Calculations on orthorhombic MgBeO2 in Pmn21 with r²SCAN yield a heat of formation of -2.9 eV atom⁻¹.
Calculations on ZnInGeN3 in Cc with r²SCAN yield a heat of formation of -0.2 eV atom⁻¹.
Calculations on trigonal Fe2Ga3 in P-3m1 with r²SCAN yield a heat of formation of -0.1 eV atom⁻¹.
With r²SCAN, we obtain for monoclinic ZrNbMoN5 in P21 a heat of formation of -1.0 eV atom⁻¹.
With r²SCAN+rVV10, we obtain for triclinic AgAu2BiO in P-1 a heat of formation of -0.4 eV atom⁻¹.
Calculations on monoclinic LaPdBi2 in P21/m with r²SCAN+rVV10 yield a heat of formation of -0.8 eV atom⁻¹.
Calculations on orthorhombic NiPd11Tl4H3 in Pmmm with r²SCAN yield a heat of formation of -0.2 eV atom⁻¹.
Calculations on monoclinic Sr2TiSiO6 in P21/m (treated as non-magnetic) with r²SCAN yield a heat of formation of -3.3 eV atom⁻¹.
With r²SCAN, we obtain for hexagonal Mn3SiB in P-6m2 a heat of formation of 0.0 eV atom⁻¹.
Calculations on tetragonal V2OCl4 in P42/m with r²SCAN+U+rVV10 yield a heat of formation of -1.7 eV atom⁻¹.
Calculations on orthorhombic LiBaInP2 in Pmc21 with HSEsol yield a heat of formation of -0.8 eV atom⁻¹.
With r²SCAN+U, we obtain for tetragonal Sr4Co3RuO12 in I41/a a heat of formation of -2.0 eV atom⁻¹.
Calculations on VBS3 in R-3 with r²SCAN+rVV10 yield a heat of formation of -0.8 eV atom⁻¹.
With r²SCAN+rVV10, we obtain for tetragonal CuPI5 in P-42m a heat of formation of 0.1 eV atom⁻¹.
Calculations on PdGe2 in Pnnm with r²SCAN yield a heat of formation of -0.2 eV atom⁻¹.
Calculations on trigonal ZnSnSe2 in P3m1 with r²SCAN+rVV10 yield a heat of formation of -0.6 eV atom⁻¹.
With r²SCAN, we obtain for orthorhombic ZrCoPd2 in Pbcm a heat of formation of -0.5 eV atom⁻¹.
With HSE06, we obtain for Cs4Ag2VPS8 in P-1 a heat of formation of -1.0 eV atom⁻¹.
With HSE06, we obtain for orthorhombic AgNi3Fe2O4(BO3)2 in Pbam a heat of formation of -1.7 eV atom⁻¹.
With r²SCAN+rVV10, we obtain for monoclinic BiGa2O5 in C2/c a heat of formation of -1.7 eV atom⁻¹.
With r²SCAN, we obtain for La2Sc3Ni5 in Pmm2 a heat of formation of -0.4 eV atom⁻¹.
Calculations on orthorhombic CuSi3 in Pmma with r²SCAN yield a heat of formation of 0.0 eV atom⁻¹.
With r²SCAN, we obtain for Co2GaB in C2/m a heat of formation of -0.2 eV atom⁻¹.
Calculations on orthorhombic LiTiMoS4 in Imma with r²SCAN yield a heat of formation of -1.2 eV atom⁻¹.
With r²SCAN, we obtain for rhombohedral ordered In0.5Ga2.5N2 in R3m a heat of formation of -0.4 eV atom⁻¹.
With r²SCAN, we obtain for orthorhombic In4C in Pmma a heat of formation of 0.0 eV atom⁻¹.
Calculations on rutile hafnium oxide with r²SCAN+U yield a heat of formation of -3.9 eV atom⁻¹. When HfO2 (monoclinic, P21/c) is measured, the formation enthalpy is -1117.6 kJ/mol (298 K, combustion calorimetry).
With r²SCAN+rVV10, we obtain for monoclinic Cu3Si2Bi3 in P21/c a heat of formation of 0.1 eV atom⁻¹.
Calculations on LiBaCuGeSe4 in I-4 with r²SCAN+rVV10 yield a heat of formation of -1.1 eV atom⁻¹.
With r²SCAN, we obtain for Ag4TaSb3O12 in R3m a heat of formation of -1.4 eV atom⁻¹.
Calculations on orthorhombic NaMnCrO4 in Imma with r²SCAN+U yield a heat of formation of -2.1 eV atom⁻¹.
Calculations on rhombohedral Sr2SeI2 in R-3m with r²SCAN+rVV10 yield a heat of formation of -2.1 eV atom⁻¹.